At the HSE06 on r²SCAN geometries level, an O atom (bonded to 1 In, 1 Ga and 1 Zn; 2.92 Å from the defect) at an O vacancy (charge +2; the missing O was bonded to 1 Ga and 3 Zn; nearest metals Ga at 1.8 Å, Zn at 2.0 Å, Zn at 2.3 Å, Zn at 2.5 Å and Ga at 2.9 Å) in amorphous In-Ga-Zn oxide (In:Ga:Zn = 1:1:4) (remark: such values missed their lab check; a learned potential made the glass) shows a ¹⁷O quadrupole coupling C_Q (eQV_zz/h) of 5.31 MHz.
At the r2SCAN level, an O atom (bonded to 4 In; 3.81 Å from the defect) (the higher in coupling of 2 such) at an O vacancy holding one H (charge -1; as H on metal; the missing O was bonded to 1 In and 2 Ga; nearest metals Ga at 1.6 Å, In at 1.7 Å, Ga at 2.1 Å, In at 3.5 Å and In at 3.6 Å) in a-In–Ga–Zn–O with cation ratio In:Ga:Zn = 4:1:1 (remark: such values missed their lab check; a learned potential made the glass; it may ionize in a larger cell; metals trap two of the electrons, and in HSE06 such forms are almost never as stable as charge +1) shows a ¹⁷O quadrupole coupling C_Q (eQV_zz/h) of 2.23 MHz and an EFG asymmetry parameter η of 0.39.
At the HSE06 on r²SCAN geometries level, an O atom (of a hydroxyl; neighbours Ga at 1.91 Å (which has 5 O), Zn at 2.15 Å (4 O); H at 0.977 Å; 0.98 Å from the defect) at interstitial H (charge -1; as a hydroxyl; nearest metals Ga at 2.4 Å, In at 2.5 Å, Ga at 2.7 Å, Zn at 2.7 Å and In at 2.7 Å) in amorphous In-Ga-Zn oxide (In:Ga:Zn = 2:1:1) (remark: such values missed their lab check; a learned potential made the glass; metals trap two of the electrons, and in HSE06 such forms are almost never as stable as charge +1; includes a lasting rearrangement of the glass) shows a ¹⁷O quadrupole coupling C_Q (eQV_zz/h) of -5.40 MHz and an EFG asymmetry parameter η of 0.71.
According to LAK on r²SCAN geometries, an O atom (bonded to 3 Ga; 2.34 Å from the defect) at interstitial H (charge -1; as a hydroxyl; nearest metals Ga at 2.4 Å, Zn at 2.4 Å, Ga at 2.5 Å, Ga at 2.5 Å and In at 2.8 Å) in amorphous In-Ga-Zn oxide (In:Ga:Zn = 1:4:1) (remark: such values missed their lab check; a learned potential made the glass; metals trap two of the electrons, and in HSE06 such forms are almost never as stable as charge +1) has a ¹⁷O quadrupole coupling C_Q (eQV_zz/h) of 6.00 MHz.
According to LAK on r²SCAN geometries, an O atom (neighbours Ga at 1.91 Å (which has 5 O), Zn at 1.97 Å (4 O), Ga at 1.98 Å (4 O), In at 2.23 Å (6 O); 2.34 Å from the defect) at an O vacancy (charge 0; the missing O was bonded to 1 In, 2 Ga and 1 Zn; nearest metals In at 1.6 Å, Ga at 1.6 Å, Ga at 2.7 Å, Zn at 3.1 Å and Ga at 3.2 Å) in a-In–Ga–Zn–O with cation ratio In:Ga:Zn = 3:2:1 (remark: such values missed their lab check; a learned potential made the glass; the structure isn't a minimum in HSE06; the sign means little, as η is near 1) has a ¹⁷O quadrupole coupling C_Q (eQV_zz/h) of -2.15 MHz and an EFG asymmetry parameter η of 0.80.
According to HSE06 on r²SCAN geometries, an O atom (bonded to 2 In and 2 Zn at 1.93 to 2.26 Å) in amorphous In-Zn-O with In:Zn = 1:2 (defect-free, melt-quenched sample 5) (remark: such values missed their lab check; a learned potential made the glass) has a ¹⁷O quadrupole coupling C_Q (eQV_zz/h) of 2.84 MHz.
According to r2SCAN, an O atom (bonded to 3 In; 3.71 Å from the defect) at interstitial H (charge -1; as H on metal; nearest metals In at 1.8 Å, Ga at 2.1 Å, In at 2.7 Å, In at 2.9 Å and In at 3.3 Å) in amorphous In-Ga-O with In:Ga = 3:1 (remark: such values missed their lab check; a learned potential made the glass; usually not the lowest form at this charge) has a ¹⁷O quadrupole coupling C_Q (eQV_zz/h) of 4.47 MHz and an EFG asymmetry parameter η of 0.66.
At the HSE06 on r²SCAN geometries level, an O atom (bonded to 2 Ga and 1 Zn; 2.98 Å from the defect) at interstitial H (charge +1; as a hydroxyl; nearest metals Ga at 2.4 Å, Zn at 2.5 Å, Ga at 3.0 Å, Ga at 3.1 Å and Ga at 3.2 Å) in amorphous Ga-Zn-O with Ga:Zn = 5:1 (remark: such values missed their lab check; a learned potential made the glass) shows a ¹⁷O quadrupole coupling C_Q (eQV_zz/h) of 5.77 MHz.
At the r2SCAN level, an O atom (bonded to 3 In and 1 Zn at 2.07 to 2.26 Å) in a-In–Ga–Zn–O with cation ratio In:Ga:Zn = 5:1:3 (defect-free, melt-quenched sample 6) (remark: such values missed their lab check; a learned potential made the glass) shows a ¹⁷O quadrupole coupling C_Q (eQV_zz/h) of 2.29 MHz and an EFG asymmetry parameter η of 0.37.
At the LAK on r²SCAN geometries level, an O atom (bonded to 2 In and 2 Zn; 2.67 Å from the defect) at an O vacancy (charge +2; the missing O was bonded to 2 In and 2 Zn; nearest metals Zn at 2.3 Å, In at 2.4 Å, In at 2.4 Å, Zn at 2.7 Å and In at 3.8 Å) in amorphous In-Zn-O with In:Zn = 5:1 (remark: such values missed their lab check; a learned potential made the glass; the sign means little, as η is near 1) shows a ¹⁷O quadrupole coupling C_Q (eQV_zz/h) of 1.42 MHz.
According to HSE06 on r²SCAN geometries, an O atom (bonded to 1 In and 2 Ga at 1.86 to 2.27 Å) in amorphous In-Ga-Zn oxide (In:Ga:Zn = 2:3:1) (defect-free, quenched sample 5) (remark: such values missed their lab check; a learned potential made the glass) has a ¹⁷O quadrupole coupling C_Q (eQV_zz/h) of 5.97 MHz.
According to r2SCAN, an O atom (bonded to 2 In and 1 Zn; to 3 In and 1 Zn without the defect; 3.30 Å from the defect) at an O vacancy (charge +2; the missing O was bonded to 2 In and 1 Zn; nearest metals Zn at 1.7 Å, In at 2.5 Å, In at 2.6 Å, In at 3.4 Å and In at 3.5 Å) in amorphous In-Ga-Zn oxide (In:Ga:Zn = 10:1:1) (remark: such values missed their lab check; a learned potential made the glass) has a ¹⁷O quadrupole coupling C_Q (eQV_zz/h) of 4.84 MHz and an EFG asymmetry parameter η of 0.25.
According to HSE06 on r²SCAN geometries, an O atom (bonded to 1 In, 1 Ga and 2 Zn at 1.87 to 2.57 Å) in a-In–Ga–Zn–O with cation ratio In:Ga:Zn = 2:1:2 (defect-free, melt-quenched sample 6) (remark: such values missed their lab check; a learned potential made the glass) has a ¹⁷O quadrupole coupling C_Q (eQV_zz/h) of -2.92 MHz.
According to r2SCAN, an O atom (bonded to 1 In and 2 Ga at 1.90 to 2.08 Å) in amorphous In-Ga oxide (In:Ga = 1:1) (defect-free, quenched sample 6) (remark: such values missed their lab check; a learned potential made the glass) has a ¹⁷O quadrupole coupling C_Q (eQV_zz/h) of 5.07 MHz and an EFG asymmetry parameter η of 0.32.
According to HSE06 on r²SCAN geometries, an O atom (bonded to 1 Ga and 2 Zn; 3.17 Å from the defect) at an O vacancy with one H 2.2 Å away (charge -1; as H on metal; the missing O was bonded to 1 In, 1 Ga and 1 Zn; the metals nearest to the vacant site are In at 1.6 Å, Ga at 1.7 Å, Zn at 2.5 Å, Zn at 2.7 Å and Ga at 3.7 Å) in am-InGaZnO4 (remark: such values missed their lab check; a learned potential made the glass; metals trap two of the electrons, and in HSE06 such forms are almost never as stable as charge +1) has a ¹⁷O quadrupole coupling C_Q (eQV_zz/h) of 4.39 MHz.
According to HSE06 on r²SCAN geometries, an O atom (bonded to 3 Ga at 1.82 to 1.96 Å) (the lower in coupling of 2 such) in amorphous In-Ga-O with In:Ga = 1:5 (defect-free, melt-quenched sample 5) (remark: such values missed their lab check; a learned potential made the glass) has a ¹⁷O quadrupole coupling C_Q (eQV_zz/h) of 4.32 MHz.
According to r2SCAN, an O atom (bonded to 1 Ga and 2 Zn; 3.22 Å from the defect) at an O vacancy holding one H (charge +1; as H on metal; the missing O was bonded to 1 Ga and 3 Zn; nearest metals Zn at 1.8 Å, Zn at 1.8 Å, Zn at 2.7 Å, Zn at 2.9 Å and Ga at 2.9 Å) in a-In–Ga–Zn–O with cation ratio In:Ga:Zn = 1:3:6 (remark: such values missed their lab check; a learned potential made the glass; includes a lasting rearrangement of the glass) has a ¹⁷O quadrupole coupling C_Q (eQV_zz/h) of 4.27 MHz and an EFG asymmetry parameter η of 0.62.
At the LAK on r²SCAN geometries level, an O atom (bonded to 3 Ga; 2.64 Å from the defect) at an O vacancy (charge +2; the missing O was bonded to 2 Ga and 1 Zn; nearest metals Zn at 1.9 Å, Ga at 2.5 Å, Ga at 2.8 Å, Ga at 2.8 Å and Ga at 3.2 Å) in amorphous Ga-Zn oxide (Ga:Zn = 2:1) (remark: such values missed their lab check; a learned potential made the glass) shows a ¹⁷O quadrupole coupling C_Q (eQV_zz/h) of 6.19 MHz.
At the LAK on r²SCAN geometries level, an O atom (bonded to 1 In and 3 Zn; 3.08 Å from the defect) at interstitial H (charge -1; as a hydroxyl; nearest metals Zn at 2.3 Å, Zn at 2.3 Å, Zn at 2.5 Å, Zn at 2.6 Å and Zn at 2.8 Å) in a-In–Ga–Zn–O with cation ratio In:Ga:Zn = 2:1:3 (remark: such values missed their lab check; a learned potential made the glass; metals trap two of the electrons, and in HSE06 such forms are almost never as stable as charge +1; includes a lasting rearrangement of the glass) shows a ¹⁷O quadrupole coupling C_Q (eQV_zz/h) of 1.20 MHz.
According to r2SCAN, an O atom (bonded to 3 In at 2.00 to 2.11 Å) in am-In2O3 (defect-free, melt-quenched sample 7) (remark: such values missed their lab check; a learned potential made the glass) has a ¹⁷O quadrupole coupling C_Q (eQV_zz/h) of 5.22 MHz and an EFG asymmetry parameter η of 0.77.
According to r2SCAN, an O atom (bonded to 3 Ga; 3.29 Å from the defect) at an O vacancy holding two H (charge +2; as one H on metal and a hydroxyl; the missing O was bonded to 3 Ga; nearest metals Ga at 1.7 Å, Ga at 2.1 Å, Ga at 2.9 Å, Ga at 3.3 Å and Ga at 3.4 Å) in am-Ga2O3 (remark: such values missed their lab check; a learned potential made the glass) has a ¹⁷O quadrupole coupling C_Q (eQV_zz/h) of 3.07 MHz and an EFG asymmetry parameter η of 0.16.
According to HSE06 on r²SCAN geometries, an O atom (bonded to 3 In; 3.30 Å from the defect) at interstitial H (charge +1; as a hydroxyl; nearest metals In at 2.6 Å, In at 2.6 Å, In at 2.9 Å, In at 3.4 Å and In at 3.5 Å) in amorphous In-Zn-O with In:Zn = 2:1 (remark: such values missed their lab check; a learned potential made the glass) has a ¹⁷O quadrupole coupling C_Q (eQV_zz/h) of 4.44 MHz.
At the r2SCAN level, an O atom (bonded to 3 In; to 3 In and 1 Ga without the defect; 1.93 Å from the defect) at an O vacancy (charge +2; the missing O was bonded to 2 In and 1 Ga; nearest metals Ga at 2.1 Å, In at 2.2 Å, In at 2.3 Å, In at 3.1 Å and Zn at 3.4 Å) in a-In–Ga–Zn–O with cation ratio In:Ga:Zn = 3:1:1 (remark: such values missed their lab check; a learned potential made the glass) shows a ¹⁷O quadrupole coupling C_Q (eQV_zz/h) of 5.06 MHz and an EFG asymmetry parameter η of 0.17.
At the r2SCAN level, an O atom (bonded to 2 In and 1 Ga; 3.18 Å from the defect) at an O vacancy with one H 3.2 Å away (charge -1; as H on metal; the missing O was bonded to 1 In, 1 Ga and 1 Zn; the metals nearest to the vacant site are In at 1.7 Å, In at 2.0 Å, In at 2.3 Å, Zn at 2.3 Å and Zn at 3.7 Å) in a-In–Ga–Zn–O with cation ratio In:Ga:Zn = 5:1:6 (remark: such values missed their lab check; a learned potential made the glass; the structure isn't a minimum in HSE06; metals trap two of the electrons, and in HSE06 such forms are almost never as stable as charge +1) shows a ¹⁷O quadrupole coupling C_Q (eQV_zz/h) of 3.79 MHz and an EFG asymmetry parameter η of 0.49.
At the HSE06 on r²SCAN geometries level, an O atom (bonded to 3 In and 1 Ga; 2.93 Å from the defect) at an O vacancy (charge +2; the missing O was bonded to 2 In and 1 Ga; nearest metals Ga at 2.0 Å, In at 2.1 Å, In at 2.5 Å, In at 3.0 Å and In at 3.2 Å) in amorphous In-Ga-O with In:Ga = 1:2 (remark: such values missed their lab check; a learned potential made the glass) shows a ¹⁷O quadrupole coupling C_Q (eQV_zz/h) of 3.15 MHz.
At the HSE06 on r²SCAN geometries level, an O atom (bonded to 2 Ga and 2 Zn; 3.87 Å from the defect) at interstitial H (charge +1; as a hydroxyl; nearest metals Ga at 2.4 Å, Zn at 2.5 Å, Ga at 2.6 Å, Zn at 3.1 Å and Zn at 3.1 Å) in amorphous Ga-Zn-O with Ga:Zn = 1:1 (remark: such values missed their lab check; a learned potential made the glass; includes a lasting rearrangement of the glass) shows a ¹⁷O quadrupole coupling C_Q (eQV_zz/h) of 3.62 MHz.
At the HSE06 on r²SCAN geometries level, an O atom (bonded to 1 Ga and 2 Zn at 1.87 to 2.00 Å) in amorphous Ga-Zn oxide (Ga:Zn = 1:5) (defect-free, quenched sample 5) (remark: such values missed their lab check; a learned potential made the glass) shows a ¹⁷O quadrupole coupling C_Q (eQV_zz/h) of 5.18 MHz.
According to LAK on r²SCAN geometries, an O atom (bonded to 1 In and 3 Zn; 3.00 Å from the defect) at an O vacancy holding one H (charge -1; as H on metal; the missing O was bonded to 2 In and 2 Zn; nearest metals Zn at 1.9 Å, In at 1.9 Å, Zn at 2.1 Å, In at 2.4 Å and Zn at 2.7 Å) in amorphous In-Zn-O with In:Zn = 1:3 (remark: such values missed their lab check; a learned potential made the glass; it may ionize in a larger cell; metals trap two of the electrons, and in HSE06 such forms are almost never as stable as charge +1) has a ¹⁷O quadrupole coupling C_Q (eQV_zz/h) of 2.48 MHz.
At the LAK on r²SCAN geometries level, an O atom (bonded to 1 In, 1 Ga and 1 Zn; 3.18 Å from the defect) at an O vacancy holding one H (charge -1; as H on metal; the missing O was bonded to 1 In, 1 Ga and 2 Zn; nearest metals Ga at 2.0 Å, Zn at 2.1 Å, Zn at 2.1 Å, In at 2.5 Å and Ga at 3.3 Å) in a-In–Ga–Zn–O with cation ratio In:Ga:Zn = 3:1:2 (remark: such values missed their lab check; a learned potential made the glass; it may ionize in a larger cell; metals trap two of the electrons, and in HSE06 such forms are almost never as stable as charge +1) shows a ¹⁷O quadrupole coupling C_Q (eQV_zz/h) of 4.22 MHz.
At the LAK on r²SCAN geometries level, an O atom (bonded to 2 In and 1 Ga; to 3 In and 1 Ga without the defect; 2.75 Å from the defect) at an O vacancy (charge +2; the missing O was bonded to 2 In and 1 Ga; nearest metals Ga at 2.0 Å, In at 2.0 Å, In at 2.5 Å, In at 3.4 Å and In at 3.4 Å) in amorphous In-Ga oxide (In:Ga = 2:1) (remark: such values missed their lab check; a learned potential made the glass) shows a ¹⁷O quadrupole coupling C_Q (eQV_zz/h) of 5.18 MHz.